Computed values

MACE-MPA-0 (machine-learned potential) predicts that NbWAlC [P6$_{3}$mc] has a bulk modulus of 184 GPa.
DFT-PBEsol predicts that KScTe$_{2}$ [R$\bar{3}$m] has a bulk modulus of 33 GPa.